## monoclinic ZrO2 (P2_1/c), nitrogen-silicon pair (NO–SiZr), charge +2, at a 3-fold site of O, C1 symmetry, atom: the defect's N, with 1 O, 1 Si and 1 Zr as neighbours
r2SCAN results
on-site force constant (stiffest axis, with all other atoms held): 33.5 eV/Å²
on-site force constant (middle axis, with all other atoms held): 22.1 eV/Å²
on-site force constant (softest axis, with all other atoms held): 7.95 eV/Å²

## Ge, bismuth-carbon pair (BiGe–CGe), at the measured lattice, charge -1, C3v symmetry, atom: the defect's C, with 3 Ge and 1 Bi as neighbours
r2SCAN results
remark: the structure may be metastable in r2SCAN; may depend on the cell's size and k-points
on-site force constant (stiffest axis, with all other atoms held): 14.2 eV/Å²
on-site force constant (middle axis, with all other atoms held): 14.1 eV/Å²
on-site force constant (softest axis, with all other atoms held): 2.60 eV/Å²